Calculated properties

LDA gives SrAu2GaSn [I-4m2] a V/N of 22.2 Å3/atom.